Simulation summary

With SevenNet-l3i5 (machine-learned potential), we obtain for BaTiPb₂O₆ (P4mm) a lowest q = 0 optical phonon frequency ν_opt (minus sign if imaginary) of -84.84 cm-1.
Calculations on Ru3Rh2Pt (P3m1) with SevenNet-l3i5 (machine-learned potential) yield a lowest q = 0 optical phonon frequency ν_opt (minus sign if imaginary) of 48.06 cm-1.